DFT results

r²SCAN+rVV10 gives Ge2 Li2 Mg3 Te6 (space group R-3m) a static permittivity of 92.2.
r2SCAN gives La1 O1 Zn1 (space group R-3m) a ratio of the second-greatest to the greatest of the three principal plasma energies of 1, a share of sunlight that a flat surface absorbs of 51 %, a transmittance of daylight through a film 10 nm thick of 55 %, a plasmonic quality −ε1/ε2 at 633 nm of 0.00, a reflectance at 633 nm of 49 % and a contrast of the reflectance between polarisations at 633 nm of 21 points.
r²SCAN+D4 predicts that Hf1 Mo1 Te2 Zr1 (space group I4mm) has a volume of 23.8 Å³ per atom.
a learned potential, harmonic, on a structure that the potential relaxed and DFT didn't predicts that (SF3)(BF4) (space group P23) has a lowest optical phonon at Γ (negative if imaginary) by a learned potential of 22 cm⁻¹, a highest phonon at Γ without the LO shift by a learned potential of 1222 cm⁻¹, a lowest phonon among the waves that double the cell (negative if imaginary) by a learned potential of -4 cm⁻¹ and a top of the phonon spectrum by a learned potential of 1240 cm⁻¹.
Boltzmann equation in r²SCAN+rVV10 predicts that Cs2 Mg1 Sn1 Te4 (space group C2/c) (temperature: 300) has a mean width of the phonons, as a share of their frequency, at 300 K by the Boltzmann equation in r2SCAN of 8.81 %.
r²SCAN+rVV10 predicts that F3 P1 (space group Cm) has an energy of formation of -2.52 eV per atom.
r²SCAN+U predicts that K1 O3 Ru1 (space group Pm-3m) has a net moment of 0.00 μB per atom.
r2SCAN predicts that Ca1 Si2 Zn2 (space group I4/mmm) has an energy of formation of -0.34 eV per atom.
r²SCAN+U gives Mn1 O6 Pb2 Ti1 (space group I4mm) a volume of 11.8 Å³ per atom.
QSGW with the vertex predicts that PbSb2O6-type CaSb2O6 has a band gap by QSGW with the vertex of 6.32 eV and a least direct gap by QSGW with the vertex of 6.63 eV. Experimentally, it has a band gap of 3.6 eV (layered structure).
HSE06 predicts that Al1 Te1 (space group R3m) has a calculated band gap of 1.46 eV.
r2SCAN predicts that TiV4C (space group I4/mmm) has a volume of 12.8 Å³ per atom.
rev-vdW-DF2 predicts that NbS2 (space group C2/m) has a density of 4.56 g/cm³, an energy above competing phases of 31 meV/atom and a states at Fermi level of 0.39 per eV per atom. As measured, NbS2 (rhombohedral, R3m) has a density of 4.4 g/cm³ (298 K).
r2SCAN predicts that a (331)-oriented Pt1 Si2 surface (space group Fm-3m) has a work function of 4.75 eV.
PBEsol gives Ti2NbAlC2 (space group P63/mmc) a shear modulus of 124 GPa and a Young's modulus of 301 GPa.
r²SCAN+U predicts that Bi2 Mn1 O4 (space group Imm2) has a density of 8.48 g/cm³ and an energy above competing phases of 183 meV/atom.
HSE06 predicts that TlInF6 (space group R-3) (remark: or more) has a least vertical distance from the electrons' band to the next, near its edge, in HSE06 of 3 eV and a least vertical distance from the electrons' band to the next, near its edge, in HSE06, up to 5 eV of 5.00 eV.
r2SCAN gives Ge1 S5 Sc2 (space group P-1) a density of 3.08 g/cm³ and an energy above competing phases of 63 meV/atom.
r2SCAN gives palmierite-type Ba3Nb2O8 a bulk modulus of 74 GPa.
r2SCAN gives Cu3 H1 Mg1 (space group Pm-3m) (spin-orbit: if heavy) a logarithmic mean energy of the phonons that couple in r2SCAN, with any correction for spin-orbit coupling of 26.1 meV, a London penetration depth without defects in r2SCAN, with any correction for spin-orbit coupling of 42 nm, a coherence length without defects in r2SCAN, with any correction for spin-orbit coupling of 11 nm, a spread of the superconducting gap over the Fermi surface in r2SCAN, with any correction for spin-orbit coupling of 132 % and a product of λ and the phonons' mean square energy in r2SCAN, with any correction for spin-orbit coupling of 1670 meV².
HSEsol predicts that Mg1 P2 Si1 (space group Pna21) has a net moment of 0.00 μB per atom.
r2SCAN predicts that the (010) surface of Cd4GeTeS5 (space group Cc) has an ionization potential of 6.04 eV.
r2SCAN gives Hf2 Nb5 Tc1 (space group Pmm2) a net moment of 0.00 μB per atom.
r2SCAN predicts that Ge4 Ir3 Ni1 (space group Pm) has a density of 12.70 g/cm³, an energy above competing phases of -2 meV/atom, a cohesive energy of 5.51 eV/atom and a states at Fermi level of 0.31 per eV per atom.